Computed values

1. Si (space group Fd-3m), interstitial H at the perfect 60° dislocation, Burgers vector 1/2⟨110⟩, line along ⟨110⟩, glide plane (111), core structure: glide set, with a 5/7 ring and its core atoms paired along the line, one defect per 15.4 Å of line: DFT (r2SCAN) (remark: not checked against measurements) (+1/-1) transition level above the bulk valence band maximum for the defect in bulk material 0.56 eV
2. Al1 N1 (space group P63mc), interstitial Na at the threading screw (c-type) dislocation, b = [0001], line direction [0001], lowest-energy core found, one defect every 10.0 Å along the line: DFT (r2SCAN) (remark: not checked against measurements) core-site defect level (+1/-1) above bulk E_v 2.16 eV, (+1/-1) transition level above the bulk valence band maximum for the defect in bulk material 4.78 eV